DFT results

Crystal  Space group  Case  Theory  Remark  Result  expt.
Ti4GaC3Bi  R3m  -  DFT (r2SCAN)  -  formation energy per atom -0.72 eV/atom  -
TiNiB3  Cmcm  -  DFT (r2SCAN)  -  mean atomic volume 8.3 Å³ per atom  -
PtCu2Zn  P4/mmm  -  DFT (r2SCAN)  -  formation energy per atom -0.33 eV/atom  -
KNb8O14  P-3m1  -  DFT (r2SCAN)  -  bulk modulus B_0 211 GPa  -
Li8Ba3Sr3Si4N12  P2  -  r²SCAN+rVV10  -  net spin moment 0.00 Bohr magnetons per atom  -
MgZn4Al6TiO16  R-3m  -  DFT (r2SCAN)  -  mean atomic volume 9.7 Å³ per atom  -
Sr2CaF6(010) surface  Immm  -  r²SCAN+rVV10  -  surface energy γ 0.72 J/m2  -
BaThS3  Pnma  -  hybrid DFT (HSE06)  -  calculated min. direct gap 3.72 eV; bandgap calculated with spin–orbit coupling (SOC) 3.50 eV  -
Ga2TeS  Pmma  -  HSE06+D3  -  mean atomic volume 24.9 Å³ per atom  -
K5Pt2Au(HSO3)2(SO3)2Cl4  P1  -  DFT (r2SCAN)  -  net spin moment 0.00 Bohr magnetons per atom  -
LiGa2AsS2  I-4m2  -  G0W0@r²SCAN (with r²SCAN's spin-orbit coupling added)  -  calculated min. direct gap (G0W0, incl. SOC) 2.41 eV; calculated E_g,dir − E_g (G0W0+SOC) 0.00 eV  -
LuThSi2(001) surface  C2/c  -  DFT (r2SCAN)  on (001), next to Lu, Si and Th  final-state energy for N2 dissociation onto adjacent sites (r2SCAN) -3.18 eV  -
Rb3Pd9Ge4Si2  Imma  -  DFT (r2SCAN)  -  mean atomic volume 19.1 Å³ per atom  -
ZnIn10Al8SiP20  P1  -  r²SCAN+rVV10  -  net spin moment 0.00 Bohr magnetons per atom  -
VO2  C2/m  -  r²SCAN+U  -  formation energy per atom -2.44 eV/atom  VO2 (monoclinic, P21/c): formation enthalpy = -2.466 eV/atom (298 K)
K2Ge2O5  P21/c  -  DFT (r2SCAN)  -  formation energy per atom -1.90 eV/atom  -
Cd2(OH)F3·H2O  P1  -  r²SCAN+rVV10  -  net spin moment 0.00 Bohr magnetons per atom  -
HfW7  Im-3m  -  DFT (PBEsol)  -  mean atomic volume 16.1 Å³ per atom  -
TlInS2  R-3m  (10-14) surface  DFT (r2SCAN)  -  surface energy γ 0.27 J/m2  -
Ag3InF6  P42/mcm  -  r²SCAN+rVV10  -  net spin moment 0.00 Bohr magnetons per atom  -
Ca3AgSi3(20-1) surface  C2/m  -  DFT (r2SCAN)  on (20−1), next to Ca and Si  activation barrier E_a for dissociative adsorption of N2(g) calculated with the r2SCAN functional 0.90 eV; final-state energy for N2 dissociation onto adjacent sites (r2SCAN) -1.42 eV  -
ScMgPd2  Fm-3m  neutral Vac_{Pd}, Pd-rich  DFT (r2SCAN)  -  defect formation enthalpy ΔH_f 1.76 eV  -
AgBiO2  R-3m  -  DFT (r2SCAN)  -  net spin moment 0.00 Bohr magnetons per atom  -
Fe3Co  P4/mmm  -  DFT (r2SCAN)  -  modulus of elasticity in shear 101 GPa; E 258 GPa  -